DFT results

According to r²SCAN, a neutral F vacancy in Ba2Fe2OSe2F2 (I4/mmm) (36-atom cell) has a mean outward displacement of first-shell atoms from the defect site of -0.010 Å and a maximum atomic displacement in the host lattice of 0.222 Å. At the PBEsol level, a neutral vacancy on the Cr sublattice in CrAs₂ (Pnn2, orthorhombic) (simulation box of 36 atoms) shows a mean outward displacement of first-shell atoms from the defect site of -0.064 Å and a maximum atomic displacement in the host lattice of 0.160 Å. At the PBEsol level, a neutral As-on-In antisite (next to 3 As and 1 P) in In5Ga2P2As5 (Imm2) (28-atom cell) shows a mean outward displacement of first-shell atoms from the defect site of -0.015 Å and a maximum atomic displacement in the host lattice of 0.047 Å. At the r²SCAN level, a neutral Sb-on-In antisite in In2GaAl3Sb6 (P-4m2) (24-atom cell) shows a mean outward displacement of first-shell atoms from the defect site of 0.145 Å and a maximum atomic displacement in the host lattice of 0.151 Å. According to r²SCAN, a neutral vacancy on the Ni sublattice in CaNi₄Sb₂ (P4₂/mnm, tetragonal) (simulation box of 28 atoms) has a mean outward displacement of first-shell atoms from the defect site of -0.006 Å and a maximum atomic displacement in the host lattice of 0.163 Å. According to PBEsol, a neutral vacancy on the Se sublattice (next to 4 Hg) in Hg₃Zn₃S₄Se₂ (Cm, monoclinic) (simulation box of 36 atoms) has a mean outward displacement of first-shell atoms from the defect site of -0.437 Å and a maximum atomic displacement in the host lattice of 0.815 Å. According to r²SCAN, a neutral Br antisite on the S site in Cs₂NbSBr₅ (I4mm, tetragonal) (simulation box of 36 atoms) has a mean outward displacement of first-shell atoms from the defect site of 0.344 Å and a maximum atomic displacement in the host lattice of 0.344 Å. At the r²SCAN level, a neutral Se antisite on the Pd site (site 2 of 3) in Pd₃AgSe₆ (R3, rhombohedral) (simulation box of 40 atoms) shows a mean outward displacement of first-shell atoms from the defect site of 0.112 Å and a maximum atomic displacement in the host lattice of 0.148 Å. At the r²SCAN level, a neutral Ni vacancy (site 1 of 5) in CrNi14Ga (P4/mmm) (32-atom cell) shows a mean outward displacement of first-shell atoms from the defect site of -0.027 Å and a maximum atomic displacement in the host lattice of 0.034 Å. According to PBEsol, a neutral vacancy on the Ag sublattice (site 1 of 2) in RbAgBr₃ (I4/m, tetragonal) (simulation box of 30 atoms) has a mean outward displacement of first-shell atoms from the defect site of 0.111 Å and a maximum atomic displacement in the host lattice of 0.149 Å. According to r²SCAN, a neutral Si vacancy (4-fold site) in SrCuSi3 (I4mm) (25-atom cell) has a mean outward displacement of first-shell atoms from the defect site of 0.087 Å and a maximum atomic displacement in the host lattice of 0.156 Å. According to r²SCAN, a neutral Pd vacancy (next to 10 Pd and 3 Si) in Pd5Si (Cmcm) (36-atom cell) has a mean outward displacement of first-shell atoms from the defect site of -0.044 Å and a maximum atomic displacement in the host lattice of 0.116 Å.